Calculated properties

r²SCAN+U run on AgNiF3 [Pnma], at 300 K finished: lattice thermal conductivity (kL) = 1.6 W m-1 K-1, isotope-pure lattice thermal conductivity (LTC) = 1.7 W m-1 K-1, κph with boundary scattering for 100 nm grains = 1.5 W m-1 K-1, phonon thermal diffusivity = 0.54 mm²/s, ρc_v = 3.03 MJ/(m³ K), heat-capacity-weighted anharmonic linewidth (% of frequency) = 7.0